First-principles data

ordered Hf0.25Zr0.75O2 (space group I-42m), -3.6% (001) biaxial strain by SevenNet-0 (machine-learned potential) => energy relative to the unstrained cell 47.65 meV/atom, mean in-plane stress, positive in tension -18.42 GPa
ordered InSe0.75S0.25 (space group R3m), -2.4% (0001) biaxial strain by PBE+D3(BJ) (remark: doubtful) => energy relative to the unstrained cell 8.125 meV/atom
ordered K0.5Rb1.5NiO2 (space group Amm2), +1.2% (001) biaxial strain by DFT-HSE06 (remark: doubtful: it includes the strain energy of another functional's geometry) => energy relative to the unstrained cell 2.609 meV/atom
zinc-blende GaP (space group F-43m), +2.4% biaxial strain in the (001) plane by GFN1-xTB (tight binding) => energy relative to the unstrained cell 8.146 meV/atom, mean in-plane stress, positive in tension 2.379 GPa
In3GaN3As (space group P3m1), -1% biaxial strain in the (11-20) plane by DFT-PBEsol => energy relative to the unstrained cell 1.552 meV/atom, mean in-plane stress, positive in tension -1.706 GPa
sodium indium germanide (Na5InGe2) (space group P2_1/m), ε = +1.6% along [100], all other strain components zero by MACE-MPA-0 (machine-learned potential) => energy relative to the unstrained cell 0.663 meV/atom, uniaxial stress, positive in tension 0.459 GPa
Co2Ni2GeSi3 (space group Pm), +0.8% biaxial strain in the (001) plane by GFN1-xTB (tight binding) => energy relative to the unstrained cell 1.252 meV/atom, mean in-plane stress, positive in tension 1.423 GPa
GeBi3SbTe7 (space group P3m1), +1.2% uniaxial strain parallel to [11-20] by rev-vdW-DF2 => energy relative to the unstrained cell 0.718 meV/atom, uniaxial stress, positive in tension 0.603 GPa
SnF2 (space group P41212), +0.8% uniaxial strain along [100] by DFT-PBE => energy relative to the unstrained cell 0.024 meV/atom, uniaxial stress, positive in tension 0.069 GPa
LuSi2NbO8 (space group I-4m2), +1.2% (100) biaxial strain by MACE-MPA-0 (machine-learned potential) => energy relative to the unstrained cell 4.634 meV/atom, mean in-plane stress, positive in tension 5.400 GPa
hafnium tin telluride (HfSnTe4) (space group I-4), -2.4% (001) biaxial strain by CHGNet 0.3.0 (machine-learned potential) (remark: doubtful: it relaxed to a cell whose proportions differ from the given one's by over 8%) => energy relative to the unstrained cell 2.061 meV/atom, mean in-plane stress, positive in tension -0.298 GPa
HgZn2SeTe2 (space group P3m1), +3% (10-10) biaxial strain by DFT-PBEsol => energy relative to the unstrained cell 12.26 meV/atom, mean in-plane stress, positive in tension 2.317 GPa
tantalum vanadium telluride (TaVTe8) (space group P422), +3.6% (110) biaxial strain by SevenNet-l3i5 (machine-learned potential) => energy relative to the unstrained cell 7.956 meV/atom, mean in-plane stress, positive in tension 1.011 GPa
barium scandium niobium oxide (Ba2ScNbO6) (space group Pmm2), +1.2% (010) biaxial strain by CHGNet 0.3.0 (machine-learned potential) => energy relative to the unstrained cell 2.543 meV/atom, mean in-plane stress, positive in tension 2.163 GPa
cubic lanthanum aluminate (space group Pm-3m), +1.5% (110) biaxial strain by DFT-PBEsol => energy relative to the unstrained cell 6.329 meV/atom, mean in-plane stress, positive in tension 6.434 GPa
orthorhombic barium titanate, +1% (001) biaxial strain by MACE-MPA-0 (machine-learned potential) => energy relative to the unstrained cell 2.468 meV/atom, mean in-plane stress, positive in tension 2.867 GPa
magnesium titanium oxide (MgTi4O8) (space group R-3m), +1.5% (0001) biaxial strain by MACE-MPA-0 (machine-learned potential) => energy relative to the unstrained cell 4.913 meV/atom, mean in-plane stress, positive in tension 4.434 GPa
Ag2PbGeTe4 (space group Ama2), -2.4% biaxial (001) strain at constant perpendicular cell length by PET-OMat-S (machine-learned potential) => energy relative to the unstrained cell 6.503 meV/atom, mean in-plane stress, positive in tension -1.372 GPa
cobalt chromium iron oxide (Co2CrFe3O8) (space group R-3m), -0.75% (0001) biaxial strain by MACE-MPA-0 (machine-learned potential) => energy relative to the unstrained cell 1.131 meV/atom, mean in-plane stress, positive in tension -2.139 GPa
ordered InTe0.5Se0.5 (space group Cm), [001]–[010] shear strain: +3.38% by rev-vdW-DF2 => energy relative to the unstrained cell 2.202 meV/atom, shear stress 0.631 GPa
lonsdaleite germanium, +0.8% uniaxial strain parallel to [11-20] by AM05 => energy relative to the unstrained cell 0.558 meV/atom, uniaxial stress, positive in tension 0.907 GPa
ordered Zr0.5Ti0.5TaSi2 (space group Pmm2), ε = +1.5% along [010], all other strain components zero by MACE-MPA-0 (machine-learned potential) => energy relative to the unstrained cell 2.938 meV/atom, uniaxial stress, positive in tension 3.877 GPa
ordered W0.75Mo0.25O3 (space group P4mm), +0.8% (001) biaxial strain by PET-OMat-S (machine-learned potential) => energy relative to the unstrained cell 2.537 meV/atom, mean in-plane stress, positive in tension 3.584 GPa
Eu2PtAu (space group Fm-3m), +2.4% biaxial strain in the (001) plane, other dimensions held by SevenNet-l3i5 (machine-learned potential) => energy relative to the unstrained cell 10.99 meV/atom, mean in-plane stress, positive in tension 2.791 GPa
intermetallic TiTaNi2Al4 (space group Pmm2), [001]–[010] shear strain: +1.5% by revTPSS (remark: doubtful: it includes the strain energy of another functional's geometry) => energy relative to the unstrained cell 0.252 meV/atom
α-bismuth, +1.5% uniaxial strain parallel to [1-100] by MACE-MPA-0 (machine-learned potential) => energy relative to the unstrained cell 0.453 meV/atom, uniaxial stress, positive in tension 0.277 GPa
intermetallic BaAl4 (space group I4/mmm), -4.5% (100) biaxial strain by PET-MAD-S 1.6 (machine-learned potential) => energy relative to the unstrained cell 38.85 meV/atom, mean in-plane stress, positive in tension -6.419 GPa
Al2SeS (space group P-6m2), -1.5% biaxial strain in the (0001) plane by PBE+D3(BJ) => energy relative to the unstrained cell 4.081 meV/atom, mean in-plane stress, positive in tension -1.933 GPa
ordered Ga0.5Al0.5P (space group P-4m2), ε = +1.5% along [100], all other strain components zero by GFN1-xTB (tight binding) => energy relative to the unstrained cell 1.896 meV/atom, uniaxial stress, positive in tension 1.830 GPa
Co4Pd (space group Cmcm), -3% uniaxial strain along [100] by MEAM (force field) => energy relative to the unstrained cell 11.79 meV/atom, uniaxial stress, positive in tension -10.92 GPa
Ir6Pt (space group R-3m), +1% uniaxial strain along [0001] by GFN1-xTB (tight binding) => energy relative to the unstrained cell 0.901 meV/atom, uniaxial stress, positive in tension 1.924 GPa
Ta2Nb4AsP5 (space group Cm), +1% uniaxial strain parallel to [010] by DFT-r2SCAN => energy relative to the unstrained cell 1.040 meV/atom, uniaxial stress, positive in tension 2.197 GPa